First-principles data

r²SCAN+U predicts that FeNbV2O8 (Cm) has a magnetic moment of 0.00 μB/atom.
PBE gives SrAuP (P63/mmc) a formation energy of -0.94 eV/atom.
r²SCAN+rVV10 predicts that MgIn2Po4 (R-3m) has a volume of 37.0 Å³/atom.
r2SCAN predicts that Li2MnTeO6 (P-31c) has a largest atomic moment of 2.47 μB, a magnetisation of 0.00 T and a lead of parallel spins over the best other order of -6 meV per magnetic atom.
r²SCAN+U predicts that CoAlO3 (R32) (spin-restricted) has a density of 5.23 g/cm³.
r2SCAN predicts that Rh13Cu2 (I4/mmm) has a formation energy of 0.01 eV/atom.
PBE gives HfMnSi (P-62m) a density of 9.86 g/cm³, an energy above competing phases of 13 meV/atom, a cohesive energy of 5.62 eV/atom and a states at Fermi level of 0.44 per eV per atom.
r2SCAN predicts that FeRuIrGa (F-43m) has a volume of 13.4 Å³/atom.